We ran r2SCAN meta-GGA on intermetallic Pd8CoCuIn6 [I4/mmm] and found that its net magnetic moment μ is 0.13 μB per atom.
When MoRu [Pm-3m] is calculated with HSE06 hybrid DFT, the net magnetic moment μ is 0.80 μB per atom.
When BaSrZrMnO6 [F-43m] (120° spin-spiral state) is calculated with HISS, the net magnetic moment μ is 0.00 μB per atom.
We ran DFT (PBEsol) on intermetallic Co3Pt4Cu5 [P3m1] (in the Co3Ag4Cu5 lattice) and found that its net magnetic moment μ is 0.48 μB per atom.
We ran AM05 on RuCo3GeSi3 [R3] ((0001) plane strained biaxially by -3%, remaining dimensions unchanged) (remark: doubtful: the smearing may have much effect on the result) and found that its net magnetic moment μ is 0.00 μB per atom.
We ran r2SCAN meta-GGA on intermetallic Hf4Mn [Ibam] and found that its net magnetic moment μ is 0.27 μB per atom.
When CdMnSSe [Pmm2] is calculated with HSE06 hybrid DFT, the net magnetic moment μ is 1.25 μB per atom.
We ran MS-PBEl on intermetallic Mn2Pd3Al [P4mm] ((101)-layered antiferromagnetic order) and found that its net magnetic moment μ is 0.00 μB per atom.
When erbium lead boride (Er3PbB) [Pm-3m] is calculated with DFT (PBEsol), the net magnetic moment μ is 1.64 μB per atom.
When MnHgF2 [C2/m] is calculated with DFT (PBEsol), the net magnetic moment μ is 0.00 μB per atom.
When VZrS2Se2 [C2/m] is calculated with rev-vdW-DF2, the net magnetic moment μ is 0.17 μB per atom.
When magnesium nickel oxide (MgNi2O5) [Cmcm] (FM ordering) is calculated with HSE06 hybrid DFT, the net magnetic moment μ is 0.48 μB per atom.
As measured, Co2FeSi (Fm-3m) has a saturation moment per atom of 1.5 μB (L2_1 Heusler). When Heusler Co2FeSi is calculated with vdW-DF, the net magnetic moment μ is 1.35 μB per atom.
When lead iron niobium oxide (Pb2FeNbO6) [Fm-3m] (uniaxial [110] strain of +2.4%, laterally clamped) is calculated with HSE06 hybrid DFT (remark: not the ground state), the net magnetic moment μ is 0.50 μB per atom.
We ran LAK on lead manganese tungsten oxide (PbMnWO6) [P312] (in the BaMnWO6 lattice) and found that its net magnetic moment μ is 0.33 μB per atom.
When sodium actinium iron oxide (NaAc2FeO6) [Fm-3m] is calculated with DFT (PBEsol) (remark: not the ground state), the net magnetic moment μ is 0.30 μB per atom.